LAK on r2SCAN geometries predicts that an O atom (bonded to 3 In; 3.63 Å from the defect) at an O vacancy holding two H (charge +2; as one H on metal and a hydroxyl; the missing O was bonded to 2 In and 1 Zn; nearest metals Zn at 1.9 Å, In at 2.3 Å, In at 2.5 Å, Zn at 2.7 Å and In at 3.4 Å) in amorphous In-Zn-O with In:Zn = 5:1 (remark: such values missed their lab check; a learned potential made the glass) has a nuclear quadrupole coupling constant C_Q of ¹⁷O of 2.35 MHz.
r2SCAN with semicore states predicts that an O atom (bonded to 1 In and 2 Ga at 1.80 to 2.08 Å) in amorphous In-Ga-O with In:Ga = 1:5 (quenched, defect-free, sample ID 5) (remark: such values missed their lab check; a learned potential made the glass) has a nuclear quadrupole coupling constant C_Q of ¹⁷O of 5.36 MHz.
r²SCAN predicts that an O atom (bonded to 1 In and 2 Ga; 2.96 Å from the defect) at an O vacancy holding one H (charge +1; as H on metal; the missing O was bonded to 2 Ga and 1 Zn; nearest metals Ga at 1.9 Å, Ga at 1.9 Å, Zn at 2.3 Å, Zn at 3.6 Å and Zn at 3.7 Å) in amorphous multicomponent oxide with In, Ga and Zn cations in a mole ratio of 1:4:1 (remark: such values missed their lab check; a learned potential made the glass) has a nuclear quadrupole coupling constant C_Q of ¹⁷O of 5.35 MHz and an asymmetry ηQ of the quadrupole coupling tensor of 0.31.
HSE06 on r2SCAN geometries gives an O atom (bonded to 1 In and 3 Zn; 3.67 Å from the defect) at interstitial H (charge +1; as a hydroxyl; nearest metals Zn at 2.2 Å, Zn at 2.3 Å, Zn at 2.5 Å, Zn at 2.8 Å and Zn at 2.9 Å) in amorphous In-Zn-O with In:Zn = 1:5 (remark: such values missed their lab check; a learned potential made the glass) a nuclear quadrupole coupling constant C_Q of ¹⁷O of 2.07 MHz.
r²SCAN predicts that an O atom (bonded to 3 In; 3.61 Å from the defect) at an O vacancy holding one H (charge +1; as H on metal; the missing O was bonded to 2 In and 2 Zn; nearest metals Zn at 2.0 Å, In at 2.1 Å, Zn at 2.1 Å, In at 2.5 Å and Zn at 2.9 Å) in amorphous In-Zn oxide (In:Zn = 1:2) (remark: such values missed their lab check; a learned potential made the glass) has a nuclear quadrupole coupling constant C_Q of ¹⁷O of 5.01 MHz and an asymmetry ηQ of the quadrupole coupling tensor of 0.18.
LAK on r2SCAN geometries gives an O atom (bonded to 1 In and 3 Zn; 2.86 Å from the defect) at an O vacancy holding two H (charge +2; as one H on metal and a hydroxyl; the missing O was bonded to 4 Zn; nearest metals Zn at 1.8 Å, Zn at 2.1 Å, Zn at 2.7 Å, Zn at 2.9 Å and Ga at 3.5 Å) in amorphous In-Ga-Zn oxide (In:Ga:Zn = 1:3:6) (remark: such values missed their lab check; a learned potential made the glass; the sign means little, as η is near 1) a nuclear quadrupole coupling constant C_Q of ¹⁷O of 1.84 MHz.
LAK on r2SCAN geometries predicts that an O atom (bonded to 3 In and 1 Ga; 2.95 Å from the defect) at an O vacancy (charge +2; the missing O was bonded to 3 In and 1 Ga; nearest metals Ga at 2.2 Å, In at 2.3 Å, In at 2.8 Å and Ga at 3.9 Å) in amorphous multicomponent oxide with In, Ga and Zn cations in a mole ratio of 10:1:1 (remark: such values missed their lab check; a learned potential made the glass; includes a lasting rearrangement of the glass) has a nuclear quadrupole coupling constant C_Q of ¹⁷O of -1.85 MHz.
HSE06 on r2SCAN geometries gives an O atom (bonded to 2 Ga and 1 Zn; to 2 Ga and 2 Zn without the defect; 2.72 Å from the defect) at an O vacancy (charge 0; the missing O was bonded to 4 Zn; nearest metals Zn at 1.8 Å, Zn at 1.8 Å, Zn at 1.9 Å, Zn at 3.0 Å and Ga at 3.3 Å) in amorphous Ga-Zn-O with Ga:Zn = 1:1 (remark: such values missed their lab check; a learned potential made the glass) a nuclear quadrupole coupling constant C_Q of ¹⁷O of -3.59 MHz.
r²SCAN predicts that an O atom (neighbours Ga at 1.83 Å (which has 4 O), Ga at 1.85 Å (4 O), Ga at 1.86 Å (5 O); 2.79 Å from the defect) at an O vacancy (charge +2; the missing O was bonded to 2 Ga; nearest metals Ga at 2.5 Å, Ga at 2.9 Å, Ga at 3.2 Å, Ga at 3.4 Å and Ga at 3.6 Å) in Ga₂O₃ in the amorphous state (remark: such values missed their lab check; a learned potential made the glass; includes a lasting rearrangement of the glass) has a nuclear quadrupole coupling constant C_Q of ¹⁷O of 6.53 MHz and an asymmetry ηQ of the quadrupole coupling tensor of 0.36.
LAK on r2SCAN geometries predicts that an O atom (bonded to 3 In and 1 Zn at 2.06 to 2.30 Å) in amorphous multicomponent oxide with In, Ga and Zn cations in a mole ratio of 2:3:1 (quenched, defect-free, sample ID 8) (remark: such values missed their lab check; a learned potential made the glass) has a nuclear quadrupole coupling constant C_Q of ¹⁷O of -2.30 MHz.
LAK on r2SCAN geometries gives an O atom (bonded to 3 Ga at 1.84 to 2.03 Å) in amorphous Ga-Zn-O with Ga:Zn = 1:2 (quenched, defect-free, sample ID 4) (remark: such values missed their lab check; a learned potential made the glass) a nuclear quadrupole coupling constant C_Q of ¹⁷O of 4.49 MHz.
HSE06 on r2SCAN geometries gives an O atom (bonded to 2 Ga and 1 Zn; 3.08 Å from the defect) at an O vacancy (charge +2; the missing O was bonded to 3 Ga; nearest metals Ga at 2.0 Å, Ga at 2.5 Å, Ga at 3.1 Å, Ga at 3.5 Å and Ga at 3.5 Å) in amorphous Ga-Zn-O with Ga:Zn = 2:1 (remark: such values missed their lab check; a learned potential made the glass) a nuclear quadrupole coupling constant C_Q of ¹⁷O of 6.22 MHz.